{"compound": "WNi9In2", "space_group": "P4/mmm", "method": "DFT (r2SCAN)", "imaginary dielectric function ε2 (interband only) at 0.5 eV": 57, "imaginary dielectric function ε2 (interband only) at 0.75 eV": 65, "imaginary dielectric function ε2 (interband only) at 1 eV": 79, "imaginary dielectric function ε2 (interband only) at 1.25 eV": 69, "imaginary dielectric function ε2 (interband only) at 1.5 eV": 43, "imaginary dielectric function ε2 (interband only) at 2 eV": 23}
{"compound": "Hf4IrCu", "space_group": "P4/mmm", "method": "DFT (r2SCAN)", "imaginary dielectric function ε2 (interband only) at 0.5 eV": 66, "imaginary dielectric function ε2 (interband only) at 0.75 eV": 57, "imaginary dielectric function ε2 (interband only) at 1 eV": 39, "imaginary dielectric function ε2 (interband only) at 1.25 eV": 36, "imaginary dielectric function ε2 (interband only) at 1.5 eV": 27, "imaginary dielectric function ε2 (interband only) at 2 eV": 17}
{"compound": "Li4Hg", "space_group": "I4/m", "method": "DFT (r2SCAN)", "imaginary dielectric function ε2 (interband only) at 3 eV": 3.9, "imaginary dielectric function ε2 (interband only) at 5 eV": 1.6}
{"compound": "Hf3AuIn2", "space_group": "P4/mmm", "method": "DFT (r2SCAN)", "imaginary dielectric function ε2 (interband only) at 0.5 eV": 50, "imaginary dielectric function ε2 (interband only) at 0.75 eV": 54, "imaginary dielectric function ε2 (interband only) at 1 eV": 39, "imaginary dielectric function ε2 (interband only) at 1.25 eV": 29, "imaginary dielectric function ε2 (interband only) at 1.5 eV": 21, "imaginary dielectric function ε2 (interband only) at 2 eV": 13}
{"compound": "Ba2Pd2Bi3", "space_group": "Cmcm", "method": "r²SCAN+rVV10", "imaginary dielectric function ε2 (interband only) at 3 eV": 11, "imaginary dielectric function ε2 (interband only) at 5 eV": 5.9}
{"compound": "YIrSn2", "space_group": "Cmcm", "method": "DFT (r2SCAN)", "imaginary dielectric function ε2 (interband only) at 3 eV": 14, "imaginary dielectric function ε2 (interband only) at 5 eV": 11}
{"compound": "CaNi12P6", "space_group": "R-3m", "method": "DFT (r2SCAN)", "imaginary dielectric function ε2 (interband only) at 3 eV": 12, "imaginary dielectric function ε2 (interband only) at 5 eV": 6.3}
{"compound": "BaNiAs2", "space_group": "Fmm2", "method": "DFT (r2SCAN)", "imaginary dielectric function ε2 (interband only) at 3 eV": 8.3, "imaginary dielectric function ε2 (interband only) at 5 eV": 7.7}
{"compound": "Ca2TiRh5Si2", "space_group": "P4/mbm", "method": "DFT (r2SCAN)", "imaginary dielectric function ε2 (interband only) at 0.5 eV": 57, "imaginary dielectric function ε2 (interband only) at 0.75 eV": 30, "imaginary dielectric function ε2 (interband only) at 1 eV": 22, "imaginary dielectric function ε2 (interband only) at 1.25 eV": 20, "imaginary dielectric function ε2 (interband only) at 1.5 eV": 17, "imaginary dielectric function ε2 (interband only) at 2 eV": 17}
{"compound": "YCu11Si", "space_group": "C2/m", "method": "DFT (r2SCAN)", "imaginary dielectric function ε2 (interband only) at 3 eV": 11, "imaginary dielectric function ε2 (interband only) at 5 eV": 5.2}
{"compound": "BaMg2Ag2Sn2", "space_group": "R-3m", "method": "DFT (r2SCAN)", "imaginary dielectric function ε2 (interband only) at 3 eV": 18, "imaginary dielectric function ε2 (interband only) at 5 eV": 3.8}
{"compound": "Au5Al2Bi", "space_group": "Immm", "method": "DFT (r2SCAN)", "imaginary dielectric function ε2 (interband only) at 3 eV": 10, "imaginary dielectric function ε2 (interband only) at 5 eV": 4.6}
{"compound": "Ca3Ir4Ge4", "space_group": "Immm", "method": "DFT (r2SCAN)", "imaginary dielectric function ε2 (interband only) at 3 eV": 9.6, "imaginary dielectric function ε2 (interband only) at 5 eV": 5.4}
{"compound": "Hf3Ru2Zn", "space_group": "P4/mmm", "method": "DFT (r2SCAN)", "imaginary dielectric function ε2 (interband only) at 3 eV": 15, "imaginary dielectric function ε2 (interband only) at 5 eV": 13}
{"compound": "Co2Ni3", "space_group": "R-3m", "method": "DFT (r2SCAN)", "imaginary dielectric function ε2 (interband only) at 0.5 eV": 50, "imaginary dielectric function ε2 (interband only) at 0.75 eV": 45, "imaginary dielectric function ε2 (interband only) at 1 eV": 37, "imaginary dielectric function ε2 (interband only) at 1.25 eV": 29, "imaginary dielectric function ε2 (interband only) at 1.5 eV": 27, "imaginary dielectric function ε2 (interband only) at 2 eV": 20}
{"compound": "LaRu3B2", "space_group": "P6/mmm", "method": "DFT (r2SCAN)", "imaginary dielectric function ε2 (interband only) at 3 eV": 17, "imaginary dielectric function ε2 (interband only) at 5 eV": 9.0}
{"compound": "La2PtZn", "space_group": "P21/m", "method": "DFT (r2SCAN)", "imaginary dielectric function ε2 (interband only) at 0.5 eV": 85, "imaginary dielectric function ε2 (interband only) at 0.75 eV": 52, "imaginary dielectric function ε2 (interband only) at 1 eV": 40, "imaginary dielectric function ε2 (interband only) at 1.25 eV": 31, "imaginary dielectric function ε2 (interband only) at 1.5 eV": 22, "imaginary dielectric function ε2 (interband only) at 2 eV": 10}
{"compound": "YZrIr4", "space_group": "F-43m", "method": "DFT (r2SCAN)", "imaginary dielectric function ε2 (interband only) at 3 eV": 14, "imaginary dielectric function ε2 (interband only) at 5 eV": 8.4}
{"compound": "LaAu2ZnGe", "space_group": "I-4m2", "method": "DFT (r2SCAN)", "imaginary dielectric function ε2 (interband only) at 3 eV": 11, "imaginary dielectric function ε2 (interband only) at 5 eV": 6.0}
{"compound": "IrPtSi2", "space_group": "Pmc2_1", "method": "DFT (r2SCAN)", "imaginary dielectric function ε2 (interband only) at 3 eV": 15, "imaginary dielectric function ε2 (interband only) at 5 eV": 14}
{"compound": "CaPd2AsP", "space_group": "I4/mmm", "method": "DFT (r2SCAN)", "imaginary dielectric function ε2 (interband only) at 3 eV": 7.5, "imaginary dielectric function ε2 (interband only) at 5 eV": 7.6}
{"compound": "Ca5Hg3", "space_group": "I4/mcm", "method": "DFT (r2SCAN)", "imaginary dielectric function ε2 (interband only) at 0.5 eV": 100, "imaginary dielectric function ε2 (interband only) at 0.75 eV": 43, "imaginary dielectric function ε2 (interband only) at 1 eV": 31, "imaginary dielectric function ε2 (interband only) at 1.25 eV": 21, "imaginary dielectric function ε2 (interband only) at 1.5 eV": 14, "imaginary dielectric function ε2 (interband only) at 2 eV": 9.5}
{"compound": "Ni5IrZn4", "space_group": "P4/mmm", "method": "DFT (r2SCAN)", "imaginary dielectric function ε2 (interband only) at 0.5 eV": 114, "imaginary dielectric function ε2 (interband only) at 0.75 eV": 53, "imaginary dielectric function ε2 (interband only) at 1 eV": 36, "imaginary dielectric function ε2 (interband only) at 1.25 eV": 30, "imaginary dielectric function ε2 (interband only) at 1.5 eV": 24, "imaginary dielectric function ε2 (interband only) at 2 eV": 19}
{"compound": "NbPd5Pt6", "space_group": "Immm", "method": "DFT (r2SCAN)", "imaginary dielectric function ε2 (interband only) at 0.5 eV": 148, "imaginary dielectric function ε2 (interband only) at 0.75 eV": 93, "imaginary dielectric function ε2 (interband only) at 1 eV": 63, "imaginary dielectric function ε2 (interband only) at 1.25 eV": 46, "imaginary dielectric function ε2 (interband only) at 1.5 eV": 42, "imaginary dielectric function ε2 (interband only) at 2 eV": 30}
{"compound": "MgPtZn2", "space_group": "Pnma", "method": "DFT (r2SCAN)", "imaginary dielectric function ε2 (interband only) at 0.5 eV": 75, "imaginary dielectric function ε2 (interband only) at 0.75 eV": 39, "imaginary dielectric function ε2 (interband only) at 1 eV": 28, "imaginary dielectric function ε2 (interband only) at 1.25 eV": 31, "imaginary dielectric function ε2 (interband only) at 1.5 eV": 25, "imaginary dielectric function ε2 (interband only) at 2 eV": 16}
{"compound": "Sn3Sb4", "space_group": "R-3m", "method": "r²SCAN+rVV10", "imaginary dielectric function ε2 (interband only) at 3 eV": 5.5, "imaginary dielectric function ε2 (interband only) at 5 eV": 3.3}
{"compound": "AuSn", "space_group": "Pnma", "method": "DFT (r2SCAN)", "imaginary dielectric function ε2 (interband only) at 3 eV": 9.3, "imaginary dielectric function ε2 (interband only) at 5 eV": 4.5}
{"compound": "GaSb2O6", "space_group": "P4_2/mnm", "method": "DFT (r2SCAN)", "imaginary dielectric function ε2 (interband only) at 3 eV": 0.77, "imaginary dielectric function ε2 (interband only) at 5 eV": 2.0}
{"compound": "Zr4AgZn5", "space_group": "P4/mmm", "method": "DFT (r2SCAN)", "imaginary dielectric function ε2 (interband only) at 0.5 eV": 52, "imaginary dielectric function ε2 (interband only) at 0.75 eV": 54, "imaginary dielectric function ε2 (interband only) at 1 eV": 42, "imaginary dielectric function ε2 (interband only) at 1.25 eV": 36, "imaginary dielectric function ε2 (interband only) at 1.5 eV": 28, "imaginary dielectric function ε2 (interband only) at 2 eV": 23}
{"compound": "Ru4Al13", "space_group": "C2/m", "method": "DFT (r2SCAN)", "imaginary dielectric function ε2 (interband only) at 3 eV": 14, "imaginary dielectric function ε2 (interband only) at 5 eV": 17}
{"compound": "SrAg6Zn6", "space_group": "Immm", "method": "DFT (r2SCAN)", "imaginary dielectric function ε2 (interband only) at 3 eV": 5.9, "imaginary dielectric function ε2 (interband only) at 5 eV": 4.4}
{"compound": "Zr2Pd3Pt4", "space_group": "C2/m", "method": "DFT (r2SCAN)", "imaginary dielectric function ε2 (interband only) at 0.5 eV": 50, "imaginary dielectric function ε2 (interband only) at 0.75 eV": 40, "imaginary dielectric function ε2 (interband only) at 1 eV": 44, "imaginary dielectric function ε2 (interband only) at 1.25 eV": 35, "imaginary dielectric function ε2 (interband only) at 1.5 eV": 33, "imaginary dielectric function ε2 (interband only) at 2 eV": 26}